Simulation summary

crystal & space group & case & functional & result \\
\hline
intermetallic Sc6Os3RuAu2 & I4mm, no. 107 & - & PBEsol & electronic density of states near the Fermi level (within about 0.4 eV) 0.439 states/eV per atom; Voigt–Reuss–Hill shear modulus 70.03 GPa; modulus of elasticity (Hill average) 182.3 GPa; Γ-point frequency of the computational cell's topmost phonon branch 331.4 cm⁻¹; alloy formation enthalpy from the P4/mmm parent compounds Sc3Ru2Au and Sc3Os2Au -1.179 meV per atom; νH 0.302 \\
intermetallic ZrCo2Al & I4/mmm, no. 139 & - & HSE06 & electronic density of states near the Fermi level (within about 0.4 eV) 0.452 states/eV per atom; spin polarization near the Fermi level -27.28 %; largest single-site spin moment (m_max) 1.771 μB \\
VFe2ScN (vanadium iron scandium nitride) & P4/mmm, no. 123 & - & r2SCAN & electronic density of states near the Fermi level (within about 0.4 eV) 0.686 states/eV per atom; spin polarization near the Fermi level -5.89 %; Γ-point frequency of the computational cell's topmost phonon branch 636.6 cm⁻¹; largest single-site spin moment (m_max) 2.201 μB \\
Hf3Ru2Ga & P4/mmm & - & PBEsol & electronic density of states near the Fermi level (within about 0.4 eV) 0.614 states/eV per atom; Γ-point frequency of the computational cell's topmost phonon branch 211.8 cm⁻¹ \\
ZrMoN2 (zirconium molybdenum nitride) & P312, no. 149 & at the lattice parameters of TiMoN2 & TPSS & electronic density of states near the Fermi level (within about 0.4 eV) 0.272 states/eV per atom \\
Hf2Ti2BiSb (hafnium titanium bismuth antimonide) & I4mm, no. 107 & - & OFR2 & electronic density of states near the Fermi level (within about 0.4 eV) 0.694 states/eV per atom \\
Ba2Sr2CuPdO4Se2 & I-4m2 & - & LAK & electronic density of states near the Fermi level (within about 0.4 eV) 0.333 states/eV per atom \\
TaAlSn & Imma & - & LDA & electronic density of states near the Fermi level (within about 0.4 eV) 0.457 states/eV per atom \\